DFT results

Ga23Sn6IrO48 [P1, #1] by r2SCANh -> enthalpy of formation -1.99 eV atom⁻¹
Ti3GaN(001) surface [Cmcm, #63] by RPA, on RPBE's structures -> ΔE_ads of CO at the RPA level -2.26 eV
Cr2GeSb4O13 [Cc, #9] by r2SCAN+U -> volume 12.0 A^3/atom
NiAl6TiO12 [R3c, #161] by HSE06 -> computed band-gap energy 4.27 eV